Formula	Symmetry	Case	Theory	Remark	Result
tetragonal SrTiO3	I4/mcm	biaxial ε_∥ = +1.5%, (001) plane	PET-OMat-S (machine-learned potential)	-	E(ε) − E(0) 4.781 meV per atom; mean biaxial stress (tension positive) 4.121 GPa
orthorhombic MgZn3O4	Pmm2	+0.8% axial strain in the [100] direction	rigid-ion Morse (force field)	-	E(ε) − E(0) 0.217 meV per atom; tension-positive uniaxial stress 0.727 GPa
rhombohedral Mg2CdZn5Se8	R3m	biaxially strained by -3% in the (0001) plane, cell otherwise fixed	CHGNet 0.3.0 (machine-learned potential)	-	E(ε) − E(0) 15.08 meV per atom; mean biaxial stress (tension positive) -3.604 GPa
orthorhombic In2AlGaAsSb3	Amm2	[001]–[010] shear strain: +3.6%	LDA	-	E(ε) − E(0) 4.095 meV per atom; shearing stress 1.216 GPa
tetragonal K3TaNb2O9	P4mm	+2% axial strain in the [110] direction	MACE-MPA-0 (machine-learned potential)	-	E(ε) − E(0) 3.703 meV per atom; tension-positive uniaxial stress 4.422 GPa
W2MoS6	-	sheet, +1.2% uniaxial strain along a shortest lattice vector	PET-OMat-S (machine-learned potential)	-	E(ε) − E(0) 1.617 meV per atom; uniaxial membrane stress (negative in compression) 1.429 N/m
wurtzite GaN	P63mc	-0.75% biaxial strain in the (0001) plane	PET-OMat-S (machine-learned potential)	-	E(ε) − E(0) 1.736 meV per atom; mean biaxial stress (tension positive) -3.168 GPa
cubic LaAlO3	Pm-3m	biaxial ε_∥ = +1.5%, (001) plane	LDA	-	E(ε) − E(0) 5.880 meV per atom; mean biaxial stress (tension positive) 6.016 GPa
hexagonal Ta2Nb3N5	P-6m2	biaxially strained by +2.4% in the (0001) plane, cell otherwise fixed	SevenNet-l3i5 (machine-learned potential)	-	E(ε) − E(0) 30.30 meV per atom; mean biaxial stress (tension positive) 17.42 GPa
trigonal InGaN2	P3m1	-1.5% axial strain in the [1-100] direction	GFN1-xTB (tight binding)	-	E(ε) − E(0) 1.077 meV per atom; tension-positive uniaxial stress -1.560 GPa
grattarolaite (Fe3PO7)	-	biaxially strained by -2.25% in the (0001) plane, cell otherwise fixed	PET-OMat-S (machine-learned potential)	not the ground state	E(ε) − E(0) 10.74 meV per atom; mean biaxial stress (tension positive) -6.572 GPa
NiMn	R-3m	+3% biaxial strain in the (0001) plane	MACE-MPA-0 (machine-learned potential)	-	E(ε) − E(0) 9.570 meV per atom; mean biaxial stress (tension positive) 3.991 GPa
cadmoselite (CdSe)	-	[11-20]–[1-100] shear strain: +2.25%	PBEsol	-	E(ε) − E(0) 0.764 meV per atom; shearing stress 0.294 GPa
tetragonal SnSi5Ge6	P-4m2	[110]–[001] shear strain: +2.25%	PBEsol	-	E(ε) − E(0) 2.131 meV per atom; shearing stress 1.345 GPa
trigonal HfZrS2Se2	P3m1	biaxial ε_∥ = +1.2%, (0001) plane	LDA+SOC	-	E(ε) − E(0) 3.125 meV per atom; mean biaxial stress (tension positive) 1.829 GPa
In3GaAsSb3	Pmm2	+1.8% shear strain between [100] and [010]	r2SCAN	-	E(ε) − E(0) 0.505 meV per atom; shearing stress 0.286 GPa
monoclinic CsH2AsO4	P2_1/m	uniaxial ε_[100] = +1%, ε_⊥ = 0	MACE-MPA-0 (machine-learned potential)	-	E(ε) − E(0) 0.332 meV per atom; tension-positive uniaxial stress 0.633 GPa
Li4CaN2	I41/amd	-1.2% biaxial strain in the (001) plane	PBE+D3(BJ)	-	E(ε) − E(0) 1.825 meV per atom; mean biaxial stress (tension positive) -2.057 GPa
beta-InGaO3	-	biaxial ε_∥ = -1.6%, (001) plane	PBEsol	-	E(ε) − E(0) 5.823 meV per atom; mean biaxial stress (tension positive) -4.441 GPa
hexagonal BN	P-6m2	[1-100]–[0001] shear strain: +2.25%	rev-vdW-DF2	-	E(ε) − E(0) 0.086 meV per atom; shearing stress 0.139 GPa
Ni4GeSi	Pmn21	+1% uniaxial strain along [010]	PET-MAD-S 1.6 (machine-learned potential)	-	E(ε) − E(0) 0.326 meV per atom; tension-positive uniaxial stress 0.925 GPa
monoclinic GaAl4Sb5	Cm	biaxial ε_∥ = +2.4%, (100) plane	PET-OMat-S (machine-learned potential)	-	E(ε) − E(0) 10.02 meV per atom; mean biaxial stress (tension positive) 2.166 GPa
hexagonal ZnSnN2	P-6m2	uniaxial ε_[1-100] = +2%, ε_⊥ = 0	PET-MAD-S 1.6 (machine-learned potential)	-	E(ε) − E(0) 3.531 meV per atom; tension-positive uniaxial stress 4.449 GPa
SiS2-type BeCl2	-	+1.5% axial strain in the [001] direction	PET-OMAD-S+D3(BJ) (machine-learned potential)	-	E(ε) − E(0) 1.054 meV per atom; tension-positive uniaxial stress 1.072 GPa